Calculated properties

| Formula | Symmetry | Method | Volume [Å^3/atom] |
|---|---|---|---|
| LiCdHgGaTe4 | I-4, #82 | PET-MAD-S 1.6 (machine-learned potential) | 32.6 |
| Nb6Mo6Pb2SiGe | R3, #146 | MACE-MPA-0 (machine-learned potential) | 17.2 |
| CoIn2Te4 | C2 | PET-OMat-S (machine-learned potential) | 34.4 |
| FrPbCO3F | P-6m2, #187 | PET-MAD-S 1.6 (machine-learned potential) | 18.7 |
| Pd5CuIn4 | P4/mmm | PET-MAD-S 1.6 (machine-learned potential) | 16.7 |
| Cu4Mg2TiSnS2Te6 | Cm, #8 | r2SCAN | 26.7 |
| AlS | Fm-3m, #225 | vdW-DF-cx | 17.4 |
| SrSb2 | P21/m | PBEsol | 30.3 |
| HgHfTiAg | Cmm2, #35 | PBEsol | 18.7 |
| La4PdPt3P2As2O4 | Fmm2 | MACE-MPA-0 (machine-learned potential) | 18.0 |
| PbIn2O4 | Fd-3m, #227 | PBEsol | 15.2 |
| Ni2CuAl | I4/mmm, #139 | MACE-MPA-0 (machine-learned potential) | 11.7 |